| Compound | Case | Method | Remark | O 1s binding energy shift without final-state effects, relative to the O average in the defect-free film [eV] | Initial-state O 1s core-level shift (CLS) from the same atom's binding energy in the pristine structure [eV] |
|---|---|---|---|---|---|
| amorphous In-Zn oxide (In:Zn = 2:1) | O atom (bonded to 2 In and 2 Zn; 3.99 Å from the defect) at interstitial H (charge -1; as a hydroxyl; nearest metals Zn at 2.4 Å, Zn at 2.6 Å, In at 2.7 Å, In at 2.8 Å and In at 2.8 Å) | r²SCAN | not checked against measurements; a learned potential made the glass; it may ionize in a larger cell; metals trap two of the electrons, and in HSE06 such forms are almost never as stable as charge +1; without the cell's charged background, about 0.2 eV higher per unit of positive charge; with the core hole its sign may differ | 0.18 | 0.04 |
| Ga-Zn-O in the amorphous phase (Ga:Zn at. ratio 1:1) | O atom (bonded to 2 Ga and 2 Zn; 2.14 Å from the defect) at interstitial H (charge +1; as a hydroxyl; nearest metals Zn at 2.4 Å, Zn at 2.4 Å, Zn at 2.4 Å, Zn at 2.7 Å and Ga at 2.7 Å) | r²SCAN | not checked against measurements; a learned potential made the glass; without the cell's charged background, about 0.2 eV higher per unit of positive charge; with the core hole its sign may differ | 0.01 | 0.00 |
| In-Ga-O in the amorphous phase (In:Ga at. ratio 1:1) | O atom (bonded to 3 Ga; 2.91 Å from the defect) at an O vacancy holding two H (charge +2; as one H on metal and a hydroxyl; the missing O was bonded to 3 Ga; nearest metals Ga at 1.9 Å, Ga at 2.0 Å, Ga at 2.4 Å, In at 3.3 Å and Ga at 3.3 Å) | r²SCAN | not checked against measurements; a learned potential made the glass; without the cell's charged background, about 0.2 eV higher per unit of positive charge; with the core hole its sign may differ | 0.48 | -0.01 |
| glassy InGaZnO4 | O atom (bonded to 2 In and 1 Ga; 3.38 Å from the defect) at an O vacancy with one H 2.6 Å away (charge -1; as H on metal; the missing O was bonded to 1 In, 1 Ga and 1 Zn; the metals nearest to the vacant site are In at 1.5 Å, Ga at 1.6 Å, Ga at 2.6 Å, Ga at 3.5 Å and Ga at 3.6 Å) | r²SCAN | not checked against measurements; a learned potential made the glass; the structure isn't a minimum in HSE06; metals trap two of the electrons, and in HSE06 such forms are almost never as stable as charge +1; without the cell's charged background, about 0.2 eV higher per unit of positive charge; with the core hole its sign may differ | -0.63 | -0.36 |
| In-Zn-O in the amorphous phase (In:Zn at. ratio 1:2) | O atom (bonded to 1 In and 3 Zn; 2.68 Å from the defect) at an O vacancy (charge +2; the missing O was bonded to 4 Zn; nearest metals Zn at 2.0 Å, Zn at 2.4 Å, Zn at 2.8 Å, Zn at 2.8 Å and Zn at 3.1 Å) | r²SCAN | not checked against measurements; a learned potential made the glass; includes a lasting rearrangement of the glass; without the cell's charged background, about 0.2 eV higher per unit of positive charge; with the core hole its sign may differ | 0.42 | 0.37 |
| In-Ga-O in the amorphous phase (In:Ga at. ratio 2:1) | O atom (bonded to 3 In and 1 Ga; 3.51 Å from the defect) at an O vacancy with one H 4.4 Å away (charge +1; as H on metal; the missing O was bonded to 1 In and 2 Ga; the metals nearest to the vacant site are Ga at 2.1 Å, Ga at 2.5 Å, In at 2.7 Å, In at 3.1 Å and Ga at 3.2 Å) | r²SCAN | not checked against measurements; a learned potential made the glass; without the cell's charged background, about 0.2 eV higher per unit of positive charge; with the core hole its sign may differ | 0.68 | 0.13 |
| amorphous In-Ga-Zn-O (In:Ga:Zn = 1:4:1) | O atom (bonded to 3 Ga; 2.47 Å from the defect) at interstitial H (charge -1; as H on metal; nearest metals Ga at 1.6 Å, Zn at 1.8 Å, Ga at 2.8 Å, Ga at 2.9 Å and Ga at 3.0 Å) | r²SCAN | not checked against measurements; a learned potential made the glass; usually not the lowest form at this charge; without the cell's charged background, about 0.2 eV higher per unit of positive charge; with the core hole its sign may differ | -0.17 | -0.06 |
| Ga-Zn-O in the amorphous phase (Ga:Zn at. ratio 1:2) | O atom (bonded to 1 Ga and 2 Zn; 3.08 Å from the defect) at an O vacancy holding one H (charge +1; as H on metal; the missing O was bonded to 1 Ga and 3 Zn; nearest metals Zn at 1.8 Å, Zn at 1.9 Å, Zn at 2.8 Å, Ga at 3.0 Å and Zn at 3.2 Å) | r²SCAN | not checked against measurements; a learned potential made the glass; includes a lasting rearrangement of the glass; without the cell's charged background, about 0.2 eV higher per unit of positive charge; with the core hole its sign may differ | -0.64 | -0.08 |